Simulation summary

Task: estimate the DFT-PBEsol result for the Br5Cs2FRe(100) surface in I4mm, no. 107 (14.9 Å thick film) (remark: not the ground state).
Answer: electron affinity 4.67 eV

Task: estimate the DFT-HSE06 result for a two-dimensional crystal of Bi2PbPo4 in R-3m, no. 166 (layer count 1).
Answer: ionization potential 5.13 eV